DFT results

Within DFT (r2SCAN), HfZrAu6 in Pmm2 is found to have an interband ε2 (3 eV) of 11 and an interband ε2 (5 eV) of 13. Zn2Au2AgBa in P-3m1 was studied in DFT (r2SCAN), where its electrons per atom (filled shells, Zn 3d) equals 10 and its band centre from the Fermi level (filled shells, Zn 3d) equals -7.62 eV. Within r2SCAN+U+rVV10, Mn2CaRbBr8 in P-3 is found to have a mean Bader basin volume (Rb) of 31.9 Å³, a mean Bader basin volume (Ca) of 13.6 Å³, a mean Bader basin volume (Mn) of 14.4 Å³ and a mean Bader basin volume (Br) of 39.3 Å³. ZnRh2Sc in P4/mmm was studied in DFT (r2SCAN), where its field gradient Vzz (Sc) equals -0.03 ×10²¹ V/m², its field gradient Vzz (Zn) equals -0.54 ×10²¹ V/m², its field gradient's asymmetry (Zn) equals 0.00, its quadrupole coupling size (Zn) equals 1.58 MHz and its highest NQR line (Zn) equals 0.475 MHz. Within DFT (r2SCAN), ZnHf5Sb3 in P6_3/mcm is found to have a colour CIELAB (L*) of 78, a colour CIELAB (a*) of 1, a colour CIELAB (b*) of 6 and a colour CIELAB (C*) of 6. Ag4SrSi2 in Cmmm was studied in DFT (r2SCAN), where its electrons per atom (filled shells, Ag 4d) equals 9.8, its band centre from the Fermi level (filled shells, Ag 4d) equals -5.11 eV, its electrons per atom (filled shells, Si 3p) equals 3.4 and its band centre from the Fermi level (filled shells, Si 3p) equals -3.04 eV. Within DFT (r2SCAN), KPdCmO3 in C2/m is found to have a formation energy of -2.1 eV/atom. Within DFT (r2SCAN), Al2Cu15Y2 in R-3m is found to have a plasma frequency of 4.75 eV, a rms Fermi velocity of 5.03 ×10⁵ m/s, a resistivity times mean free path of 11.8 ×10⁻¹⁶ Ω m², a lowest plasma frequency of 4.61 eV, a highest plasma frequency of 4.81 eV and a resistivity times mean free path along best axis of 11.1 ×10⁻¹⁶ Ω m². Within DFT (r2SCAN), PdMn2S4 in Fd-3m is found to have a volume of 18 Å³/atom. Within DFT (r2SCAN), Al2Au2Ba3 in Immm is found to have an elastic constant (C44) of 15.1 GPa, an elastic constant (C55) of 4.3 GPa and an elastic constant (C66) of 9.8 GPa. Cs5AgBi2 in R-3m was studied in r2SCAN shifted to the HSE06 gap with spin–orbit coupling, where its calculated onset above band gap equals 0.52 eV, its onset of direct absorption at 10 per μm equals 1.63 eV, its direct absorption at 589 nm equals 26 per μm and its efficiency of an ideal solar cell 0.5 μm thick by direct absorption equals 17.1 %. Within r2SCAN+rVV10, C30H34O2 in P-1 is found to have an electrons per atom (filled shells, C 2p) of 2.9, a band centre from the valence band top (filled shells, C 2p) of -4.47 eV, an electrons per atom (filled shells, H 1s) of 0.7, a band centre from the valence band top (filled shells, H 1s) of -4.81 eV, an electrons per atom (filled shells, O 2p) of 4.6 and a band centre from the valence band top (filled shells, O 2p) of -3.16 eV. Within DFT (r2SCAN), Zn4CuHf5 in P4/mmm is found to have a net magnetic moment of 0.0 μB/atom. Within r2SCAN+rVV10, C12H21ClO3Sn2 in P-1 is found to have an electron density of states mass of 0.70 m_e, an effective density of conduction states at 300 K of 1.5e+19 per cm³, a distance to the next conduction band of 0.45 eV, a hole mass of 37 m_e, a hole density of states mass of 11 m_e and an effective density of valence states at 300 K of 9e+20 per cm³. YAg6Si2 in P4/mmm was studied in DFT (r2SCAN), where its shear modulus equals 35.6 GPa, its Young's modulus equals 95.7 GPa, its Poisson ratio equals 0.35, its density equals 8.16 g/cm³, its hydrostatic bulk modulus equals 103 GPa and its universal anisotropy index equals 0.60. Cr2Mo4Ge3C3 in C2/c was studied in DFT (r2SCAN), where its volume equals 13 Å³/atom. BaPd2In2 in C2/m was studied in DFT (r2SCAN), where its nearest neighbours (Pd–In) equals 2.71 Å and its nearest neighbours (Ba–Pd) equals 3.28 Å. Within DFT (r2SCAN), Sr3MgGeN4 in Pnna is found to have a hole mass (along a) of 2.0 m_e, a hole mass (along b) of 2.2 m_e and a hole mass (along c) of 2.6 m_e. BiZnAu2 in P2_1/m was studied in DFT (r2SCAN), where its elastic constant (C44) equals 28.9 GPa, its elastic constant (C55) equals 17.5 GPa, its elastic constant (C66) equals 26.6 GPa, its elastic constant (C15) equals 14.2 GPa, its elastic constant (C25) equals 5.0 GPa and its elastic constant (C35) equals 0.3 GPa. Bi2AuCs5 in R-3m was studied in r2SCAN+rVV10, where its volume equals 46 Å³/atom. Ba3CdPtO6 in R-3c was studied in DFT (r2SCAN), where its field gradient Vzz (Ba) equals 9.84 ×10²¹ V/m², its field gradient's asymmetry (Ba) equals 0.86, its quadrupole coupling size (Ba) equals 56.2 MHz, its highest NQR line (Ba) equals 31.4 MHz, its field gradient Vzz (Cd) equals -10.2 ×10²¹ V/m² and its field gradient's asymmetry (Cd) equals 0.00. InCaNaBr4 in Imma was studied in r2SCAN+rVV10 shifted to the HSE06 gap, where its onset of direct absorption at 1 per μm equals 4.04 eV, its calculated onset above band gap equals 0.18 eV, its onset of direct absorption at 10 per μm equals 4.13 eV, its direct absorption at 589 nm equals 0.00 per μm and its efficiency of an ideal solar cell 0.5 μm thick by direct absorption equals 0.0 %. Within r2SCAN shifted to the HSE06 gap, Cu3P4O14 in P-1 is found to have a refractive index at 589 nm (at 46° from b) of 2.04, a refractive index at 589 nm (at 42° from c) of 2.87 and a refractive index at 589 nm (at 47° from a) of 4.66. Y2Au4In3 in P-3m1 was studied in DFT (r2SCAN), where its electrons per atom (filled shells, Y 4d) equals 2.2, its band centre from the Fermi level (filled shells, Y 4d) equals -3.04 eV, its electrons per atom (filled shells, Au 5d) equals 9.6, its band centre from the Fermi level (filled shells, Au 5d) equals -4.96 eV, its electrons per atom (filled shells, In 5s) equals 1.2 and its band centre from the Fermi level (filled shells, In 5s) equals -5.87 eV. Within DFT (r2SCAN), Zn3CuLa4 in P4/mmm is found to have a resistivity times mean free path along worst axis of 24.6 ×10⁻¹⁶ Ω m². Within r2SCAN+rVV10 shifted to the HSE06 gap, HoSm2Cs3Te6 in C2/m is found to have a refractive index at 589 nm (perpendicular to the ab plane) of 2.63, a refractive index at 589 nm (along b) of 2.86 and a refractive index at 589 nm (along a) of 2.86. IrHfBa in P4/nmm was studied in DFT (r2SCAN), where its states at the Fermi level per eV per atom of its element (Ba 5d) equals 0.80, its states at the Fermi level per eV per atom of its element (Hf 5d) equals 0.90 and its states at the Fermi level per eV per atom of its element (Ir 5d) equals 0.18. Within hybrid DFT (HSE06), titanium disulfide in R-3m is found to have a calculated band gap of 0.6 eV. In experiments on TiS2 (P-3m1), the band gap is 0.2 eV (approximate, degenerate semiconductor). Within r2SCAN+U+rVV10 shifted to the HSE06 gap, PuCo2Br8 in C2/m is found to have a refractive index at long wavelengths of 2.19, an electronic permittivity of 4.79, a refractive index at 589 nm of 1.72, a birefringence at long wavelengths of 0.167, a birefringence at 589 nm of 0.548 and an onset of direct absorption at 1 per μm of 1.37 eV. LiB6O9F in Pna2_1 was studied in DFT (r2SCAN), where its mean Bader charge (Li) equals 0.91 e, its mean Bader charge (B) equals 2.44 e, its mean Bader charge (O) equals -1.63 e and its mean Bader charge (F) equals -0.87 e. Within r2SCAN+rVV10, CsKGeTeS2 in C2/m is found to have an electrons per atom (filled shells, Ge 4p) of 2.3, an electrons per atom (filled shells, Te 5s) of 1.8, a band centre from the valence band top (filled shells, Te 5s) of -9.78 eV, an electrons per atom (filled shells, Te 5p) of 4.7, a band centre from the valence band top (filled shells, Te 5p) of -0.96 eV and an electrons per atom (filled shells, S 3p) of 4.8. Hf2Sc3Si4 in P4_12_12 was studied in DFT (r2SCAN), where its calculated band gap with spin-orbit coupling equals 0.00 eV.